crystal	case	theory	remark	highest occupied energy level vs. that of the polar Pca2_1 polymorph, aligned on the anions [eV]	CBM relative to the polar Pca21 phase's CBM, anion-aligned [eV]
tetragonal (P42/nmc) ZrO2 with Ni on 3.12% of the cation sites and compensating vacancies on 1.56% of the O sites	stress-free, one quasi-random Zr31NiO63 cell	HSE06 on r2SCAN+rVV10 geometries	not checked against measurements	-0.09	0.41
La/Ce co-doped Hf0.5Zr0.5O2 (12.5/6.25 cat.%, antipolar o-phase, Pbca) with 3.12% of its O sites vacant for charge balance	zero stress, one Hf13Zr13La4Ce2O62 special quasirandom structure (SQS)	HSE06 on r2SCAN+rVV10 geometries	not checked against measurements; the polar phase is strongly distorted; the antipolar phase is strongly distorted	-0.10	0.02
centrosymmetric orthorhombic (Pbcn) HfO2 with Ga dopants on 12.5% and Ta dopants on 12.5% of the metal sites	zero stress, one Hf24Ga4Ta4O64 special quasirandom structure (SQS)	HSE06 on r2SCAN+rVV10 geometries	not checked against measurements	-0.29	-0.17
HfO2 + 6.25 at.% Ni (cation basis), orthorhombic Pbca, antipolar, with 3.12% of O sites empty to balance the dopant charge	zero stress, one Hf30Ni2O62 special quasirandom structure (SQS)	HSE06 on r2SCAN+rVV10 geometries	not checked against measurements	-0.17	-0.25
ZrO2 + 18.8 at.% Fe (cation basis), orthorhombic Pbca, antipolar, with 4.69% of O sites empty to balance the dopant charge	zero stress, one Zr26Fe6O61 special quasirandom structure (SQS)	HSE06 on r2SCAN+rVV10 geometries	not checked against measurements	0.08	0.12
monoclinic (P21/c) ZrO2 with Gd on 12.5% and Ti on 6.25% of cation sites and compensating vacancies on 3.12% of O sites	zero stress, one Zr26Gd4Ti2O62 special quasirandom structure (SQS)	HSE06 on r2SCAN+rVV10 geometries	not checked against measurements; the polar phase is strongly distorted; 4f levels left out	-0.03	0.01
Hf0.5Zr0.5O2 + 18.8 at.% Sm (cation basis), orthorhombic Pbca, antipolar, with 4.69% of O sites empty to balance the dopant charge	zero stress, one Hf13Zr13Sm6O61 special quasirandom structure (SQS)	HSE06 on r2SCAN+rVV10 geometries	not checked against measurements; the polar phase is strongly distorted; a more distorted form of the stress-free polar phase is lower; the antipolar phase is strongly distorted; 4f levels left out	-0.05	-0.02
tetragonal (P42/nmc) ZrO2 with Co on 3.12% of the cation sites and compensating vacancies on 1.56% of the O sites	stress-free, one quasi-random Zr31CoO63 cell	HSE06 on r2SCAN+rVV10 geometries	not checked against measurements	0.08	0.37
tetragonal P42/nmc phase of Hf0.5Zr0.5O2 with V substituting on 12.5% of the cation sublattice, charge-balanced by vacancies on 3.12% of the cation sites	zero stress, one Zr14Hf13V4O64 special quasirandom structure (SQS)	HSE06 on r2SCAN+rVV10 geometries	not checked against measurements; the tetragonal cell is distorted, and is tetragonal only on average	-0.03	0.28
HfO2 + 12.5 at.% Er (cation basis), orthorhombic Pbca, antipolar, with 3.12% of O sites empty to balance the dopant charge	zero stress, one Hf28Er4O62 special quasirandom structure (SQS)	HSE06 on r2SCAN+rVV10 geometries	not checked against measurements; 4f levels left out	-0.08	-0.04
m-phase HfO2 (P21/c) containing lutetium at 3.12% and tantalum at 3.12% of all cations	zero stress, one Hf30LuTaO64 special quasirandom structure (SQS)	HSE06 on r2SCAN+rVV10 geometries	not checked against measurements	0.03	-0.07
monoclinic (P21/c) HfO2 with Al on 6.25% and Ti on 3.12% of cation sites and compensating vacancies on 1.56% of O sites	zero stress, one Hf29Al2TiO63 special quasirandom structure (SQS)	HSE06 on r2SCAN+rVV10 geometries	not checked against measurements	0.13	0.03